Simulation summary

| Crystal | Space group | Theory | Result |
|---|---|---|---|
| CoLaMnP<sub>2</sub> | #119 | r2SCAN meta-GGA | mean La Bader volume 21.4 Å3; mean Mn Bader volume 10.9 Å3; mean Co Bader volume 12.2 Å3; mean P Bader volume 20.2 Å3 |
| CsLiScBr5 | C2/c | r2SCAN+rVV10 | m<sub>h</sub>* along b 4.9 m0; m* of holes at 2° from the a-axis 5.0 m0; hole effective mass at 2° from the normal to the ab plane 13 m0 |
| K3CeY3Se8 | R-3m | r2SCAN with spin–orbit coupling | band gap E<sub>g</sub> including spin-orbit coupling (r2SCAN) 0.96 eV |
| Al<sub>3</sub>AuSc<sub>3</sub>Si<sub>2</sub> | #189 | r2SCAN meta-GGA | ħω_p 3.33 eV; root-mean-square Fermi velocity 3.63 ×10⁵ m/s; product of resistivity and mean free path 17.7 ×10⁻¹⁶ Ω m²; min. plasma freq. 2.15 eV; largest principal plasma frequency 3.79 eV; resistivity–mean free path product along the best axis 14.1 ×10⁻¹⁶ Ω m² |
| BiK<sub>4</sub>O<sub>8</sub>Sc<sub>3</sub> | #166 | r2SCAN with spin–orbit coupling | spin-orbit-induced spin splitting in the valence band 0.00 meV; valence-band spin-splitting constant 0.00 eV Å; conduction-band spin splitting 0.00 meV; spin-splitting coefficient α<sub>CB</sub> 0.00 eV Å |
| CoBe12 | I4/mmm | r2SCAN meta-GGA | Co 3d contribution to N(E<sub>F</sub>) in states per eV per Co atom 0.55 |
| GaPd<sub>2</sub>SbSr | #129 | r2SCAN meta-GGA | strontium electric field gradient (V<sub>zz</sub>) -0.74 ×10²¹ V/m²; quadrupole asymmetry parameter for strontium 0.00; unsigned quadrupole coupling constant (QCC) of Sr 5.48 MHz; highest-frequency Sr NQR line 0.913 MHz; gallium electric field gradient (V<sub>zz</sub>) 4.72 ×10²¹ V/m²; quadrupole asymmetry parameter for gallium 0.00 |
| NiRh<sub>4</sub>Sb<sub>3</sub>Sr<sub>2</sub> | #115 | r2SCAN meta-GGA | elastic shear modulus 34.5 GPa; E-modulus 93.5 GPa; negative ratio of transverse to axial strain 0.36; crystallographic density D<sub>x</sub> 8.07 g cm⁻³; B 108 GPa; universal anisotropy index A^U 0.33 |
| Ge<sub>6</sub>Y<sub>5</sub> | #65 | r2SCAN meta-GGA | volume per atom 22 Å³ per atom |
| AsAu<sub>4</sub>Ba<sub>2</sub>Ge<sub>3</sub> | #115 | r2SCAN meta-GGA | real part of the relative permittivity at 633 nm -3.1; ε″(633 nm) 12 |
| Ag2InAlTe4 | I-4 | GW (G₀W₀@r2SCAN) | theoretical smallest direct band-gap energy E<sub>g</sub>,dir 1.64 eV; quasi-particle pole strength at the valence band top 0.77; Z factor at the conduction band edge 0.79; theoretical energy gap including spin-orbit interaction 1.46 eV; theoretical min. direct gap (incl. SOC) 1.46 eV |
| CoS<sub>6</sub>Ta<sub>2</sub> | #12 | r2SCAN+rVV10 | unsigned quadrupole coupling constant (QCC) of Ta 1169 MHz; highest-frequency Ta NQR line 242 MHz |